| formula | symmetry | case | theory | remark | emission width at 300 K (electron capture at charge 0) [eV] |
|---|---|---|---|---|---|
| defect chalcopyrite HgAl₂Se₄ | I4̄ | lithium substitutional on mercury (LiHg) | r2SCAN with HSE06 band edges | further charges may be stable | 0.43 |